Computed values

Crystal, Space group, Case, Method, Remark, Calculated smallest direct gap [eV], experiment
tetragonal LiAgSc₂S₄ (lithium silver scandium sulfide), I4̄, -, DD-r²SCANH, -, 4.079, -
Li2GaBS4, I-4, -, HSE, -, 4.036, -
BiInO3, Pna21, -, r²SCAN0, -, 5.397, -
trigonal ordered Mg₀.₂₅Cd₀.₇₅S, P3m1, "+3% uniaxial strain along [0001], other dimensions held", PBEsol+D3(BJ), -, 1.517, -
monoclinic MgCdHg₂Te₄ (magnesium cadmium mercury telluride), Cm, -, SCAN, doubtful: the gap is so narrow that the bands may be crossed or inverted, 0.066, -
cubic cadmium selenide (CdSe), Fm3̄m, "+2% biaxial strain in the (001) plane, other dimensions held", HSE, doubtful, 1.700, unstrained CdSe (P63mc): band gap 1.74 eV (300 K)
trigonal RaCd₂Sb₂ (radium cadmium antimonide), P3̄m1, -, HSE, -, 0.470, -
monoclinic C₃IN, P2₁/m, at 6 GPa, LDA, -, 1.912, -